First-principles data

Compound  Space group  System  Theory  Result
6H-cadmium iodide  P-3m1, #164  (0001) biaxial strain, ε_∥ = +3%, ε_⊥ = 0  PET-OMAD-S+D3(BJ) (machine-learned potential)  wavenumber of the lowest-lying optical phonon at the Brillouin zone centre (negative if imaginary) 15.15 cm^-1
CdSeSnTe  R3m, #160  with the lattice vectors of SnGeSeTe  rVV10  wavenumber of the lowest-lying optical phonon at the Brillouin zone centre (negative if imaginary) 48.09 cm^-1
AuF4Li3  I4/mmm, #139  -  PBE  wavenumber of the lowest-lying optical phonon at the Brillouin zone centre (negative if imaginary) -137.3 cm^-1
ruthenium  -  +2% isotropic strain within the (0001) plane  PBEsol  wavenumber of the lowest-lying optical phonon at the Brillouin zone centre (negative if imaginary) 204.6 cm^-1
GeSe4Sn  I-4, #82  +0.75% isotropic strain within the (001) plane  PBE  wavenumber of the lowest-lying optical phonon at the Brillouin zone centre (negative if imaginary) 40.72 cm^-1; average electronic part of the relative permittivity 6.903; polarization-averaged long-wavelength refractive index 2.627
molybdenum disulfide  -  sheet, biaxial in-plane strain ε = +1.6%  PBE  wavenumber of the lowest-lying optical phonon at the Brillouin zone centre (negative if imaginary) 272.4 cm^-1
lead chloride  -  sheet, with the lattice vectors of PbBr2  PET-OMAD-S (machine-learned potential)  wavenumber of the lowest-lying optical phonon at the Brillouin zone centre (negative if imaginary) 76.91 cm^-1
AsB2Sb  P-4m2, #115  -1% isotropic strain within the (001) plane  LDA  wavenumber of the lowest-lying optical phonon at the Brillouin zone centre (negative if imaginary) 154.4 cm^-1
Ca2SSe  P-6m2, #187  -  MACE-MPA-0 (machine-learned potential)  wavenumber of the lowest-lying optical phonon at the Brillouin zone centre (negative if imaginary) 94.23 cm^-1
CdH4Pb  P4/mmm, #123  -  PBE  wavenumber of the lowest-lying optical phonon at the Brillouin zone centre (negative if imaginary) -495.5 cm^-1
Al3AsPSb  P3m1, #156  uniaxial strain ε = +2% along [11-20]  PET-OMAD-S+D3(BJ) (machine-learned potential)  wavenumber of the lowest-lying optical phonon at the Brillouin zone centre (negative if imaginary) 48.34 cm^-1
Cu2O  R-3m  +2.4% uniaxial strain along [1-100]  PET-OMAD-S (machine-learned potential)  wavenumber of the lowest-lying optical phonon at the Brillouin zone centre (negative if imaginary) 90.13 cm^-1
titanium orthosilicate  I-4, #82  -  rigid-ion Morse (force field)  wavenumber of the lowest-lying optical phonon at the Brillouin zone centre (negative if imaginary) 79.63 cm^-1
As2Mg4S  P-6m2, #187  -  revPBE+D3(BJ)  wavenumber of the lowest-lying optical phonon at the Brillouin zone centre (negative if imaginary) -67.82 cm^-1
lithium bismuthate  R-3, #148  -  PBE+D3  wavenumber of the lowest-lying optical phonon at the Brillouin zone centre (negative if imaginary) 88.87 cm^-1
SSeZn2  P3m1, #156  -  PBE  wavenumber of the lowest-lying optical phonon at the Brillouin zone centre (negative if imaginary) 60.75 cm^-1